DFT results

amorphous InGaZnO_x (In/Ga/Zn molar ratio 3/1/1), O atom (neighbours Ga at 1.87 Å (which has 4 O), Zn at 1.92 Å (4 O), In at 2.10 Å (5 O), Zn at 2.31 Å (4 O)), quenched, defect-free, sample ID 3
functional: LAK ΔSCF on r2SCAN geometries
remark: not checked against measurements; a learned potential made the glass
E_B(O 1s) − ⟨E_B(O 1s, defect-free film)⟩: 0.65 eV

gas-phase dissociative electron attachment e⁻ + HNMe2 → NHMe + CH3⁻, parent molecule: dimethylamine
functional: CCSD(T)//ωB97X-D3(BJ)
remark: not checked against measurements
thermochemical threshold at 0 K: 3.36 eV

GaMe3 adsorbed on a free monolayer of MoS2, with one top S in 16 missing, adsorbed as the whole molecule, 0.72 per square nanometre
functional: ωB97M-V//r2SCAN+rVV10
remark: not checked against measurements
adsorption energy E_ads (negative = exothermic): -0.66 eV

monoclinic hafnium oxide, complex of an O monovacancy and Zr incorporated on the Hf sublattice (V_O–Zr_Hf), O site, CN = 3 (Hf), d_avg = 2.08 Å, M = 0 μB (q = +2), 1 μB (q = +1)
functional: HISS
remark: such values missed their lab check
vertical emission energy for radiative electron capture at charge state +2: 1.10 eV
vertical optical ionization energy, electron to the conduction band, initial charge state +1: 3.68 eV

low-density a-InGaZnO4 model with ρ = 5.53 g·cm⁻³, O atom (bonded to 1 In, 1 Ga and 2 Zn; 2.99 Å from the defect) at interstitial H (charge -1; as a hydroxyl; nearest metals Zn at 2.5 Å, Zn at 2.5 Å, Zn at 2.7 Å, Zn at 3.2 Å and Zn at 3.6 Å)
functional: HSE06 on r2SCAN geometries
remark: such values missed their lab check; a learned potential made the glass; it may ionize in a larger cell; metals trap two of the electrons, and in HSE06 such forms are almost never as stable as charge +1; includes a lasting rearrangement of the glass
¹⁷O quadrupole coupling constant (C_Q): -2.67 MHz

crystalline InP (F-43m) containing 6.25 Se_P impurities per hundred P sites (1.2×10²¹ cm⁻³), non-SOC calculation, ordered array of charge-neutral dopants, undoped r2SCAN+rVV10 cell parameters
functional: HSE06 on r2SCAN geometries
remark: this method missed its lab check
calculated shift in bandgap energy from the undoped to the doped crystal (host-like band edges): -0.060 eV

layered hexagonal AlN alloyed with Mg and Ti (16.7% and 16.7% of the cation sublattice, respectively), flat layers imposed, unstressed, disorder represented by a single Al32Mg8Ti8N48 quasirandom cell
functional: r2SCAN+rVV10
remark: not checked against measurements
a-axis lattice parameter: 3.365 angstrom
unit-cell dimension along the c axis: 4.184 angstrom

anatase-phase TiO2 with 1 Ti replaced by P and 1 O replaced by N in a cell of 8 formula units, lowest-energy configuration found, zero stress, space group P1, axes of the ideal anatase cell with a ≤ b
functional: LDA
remark: not checked against measurements
cell length a: 3.667 angstrom
cell length b: 3.786 angstrom
length of lattice vector c: 9.619 angstrom
V_cell/Z: 33.39 Å^3
maximum lattice angle deviation from 90°: 0.8 degrees

adsorbed HCN on Al-terminated RuAl(100)
functional: detailed balance with unit sticking on RPBE//rev-vdW-DF2
remark: the same calculation in rev-vdW-DF2 missed its lab check on binding energies
lg(k_des/s⁻¹) at T = 200 °C: 9.3
lg(k_des/s⁻¹) at T = 300 °C: 10.7
lg(k_des/s⁻¹) at T = 400 °C: 11.7

amorphous InGaZnO_x (In/Ga/Zn molar ratio 1/3/2), O atom (bonded to 1 Ga and 3 Zn at 1.88 to 2.11 Å), quenched, defect-free, sample ID 7
functional: r2SCAN with semicore states
remark: such values missed their lab check; a learned potential made the glass
¹⁷O quadrupole coupling constant (C_Q): -1.90 MHz

H2PO4⁻-mediated cleavage of the Si-O bond of Si(OH)3-OH in water, microsolvated by 3 extra waters, 1 mol/L etchant, associative route
functional: B3LYP-D4/C-PCM
remark: this method missed its lab check
free-energy increase ΔG at 25 °C between the two states identified by ωB97M-V as setting the barrier: 65.1 kJ/mol

3-layer stack of BN in Ab Ba Ab stacking, stacking listed bottom to top, anions in uppercase
functional: optB86b-vdW
remark: not checked against measurements
avg. ESP at layer 2 atoms minus avg. ESP at layer 1 atoms (bottom-up numbering): 22.5 mV
avg. ESP at layer 3 atoms minus avg. ESP at layer 2 atoms (bottom-up numbering): -22.5 mV